Computed values

At the DFT-r2SCAN level, CaPt3S4 (space group Pm-3n) shows a cell volume per atom of 18.2 Å3/atom. At the DFT-r2SCAN level, the (1 1 0) surface plane of AuHo (space group Cmcm) shows a WF of 3.85 eV. At the DFT-r2SCAN level, Na2Ni2Co3AlO12 (space group P31m) (remark: the magnetic order is undecided) shows a magnetization M of 0.10 μ_B/atom. At the r²SCAN, Reuss's bound at 300 K level, As3GeMn2 (space group Imm2) shows a bulk modulus in the Reuss approximation at T = 300 K from the r2SCAN meta-GGA of 58.6 GPa. According to Boltzmann equation in the hybrid HSE06, with Si's mass set to 72.6, AgAsGaP3Si2 (space group P1) (temperature: 300, grain: 50, mass of: Si, mass: 72.6) has an average lattice thermal conductivity at 300 K from the Boltzmann transport equation (HSE06, mass of one element changed) of 16.53 W/mK, a lattice thermal conductivity along the most conductive direction at 300 K from the Boltzmann transport equation (HSE06, atomic mass of one element changed) of 17.48 W/mK, a lattice thermal conductivity along the least conductive direction at 300 K (BTE, HSE06, atomic mass of one element changed) of 15.42 W/mK, a phonon thermal conductivity anisotropy (highest/lowest direction) at 300 K from the Boltzmann equation in HSE06, with mass substitution on one element of 1.13, an average κ_L without isotope scattering at 300 K (HSE06 BTE, one element's mass modified) of 16.72 W/mK and a mean relative phonon linewidth at 300 K (BTE, HSE06, one element's mass changed) of 0.70 %. At the perturbation theory (r²SCAN) level, Br2Pd (space group Pnnm) (temperature: 600, bands: hse06, carriers: electrons, doping: 19) shows a high-frequency dielectric constant ε_∞ used in the AMSET calculation of 5.4. At the DFT-PBEsol level, the (001) surface of ScHfCu4 (space group P4/mmm) shows a specific surface energy of 1.98 J m-2. At the DFT-PBEsol level, RhScSi (space group Pnma) shows a cell volume per atom of 15.6 Å3/atom. According to Boltzmann equation in PET-MAD, on a structure that the potential relaxed and DFT didn't, B-O5Ta2 (temperature: 300) has an average phonon thermal conductivity at 300 K from Boltzmann transport with an ML potential of 7.24 W/mK, a maximum directional lattice thermal conductivity κ_lat at T = 300 K (BTE with MLIP force constants) of 9.66 W/mK, a min. principal κ_L (300 K, BTE, MLIP) of 4.96 W/mK, an anisotropy factor κ_lat(max)/κ_lat(min) at T = 300 K from the BTE with MLIP force constants of 1.94, an average isotopically pure lattice thermal conductivity at 300 K (BTE, machine-learning potential) of 7.24 W/mK and an average phonon linewidth-to-frequency ratio at 300 K from the Boltzmann transport equation with a machine-learned interatomic potential of 2.00 %. Experiment gives O5Ta2 (phase not stated) a thermal conductivity of 0.12 W/(m K) (cross-plane, 0.5-2.0 um sputtered film on silicon). At the DFT-r2SCAN level, MgO3Pt (space group R3c) shows a formation enthalpy of -1.57 eV per atom. At the DFT-HSE06 level, Mg3PdP2 (space group P-4m2) shows a calculated direct gap E_g^dir of 0.98 eV. At the DFT-r2SCAN level, ScZr2 (space group P63/mmc) shows a shear elastic modulus of 35 GPa and a Young's modulus of 91 GPa.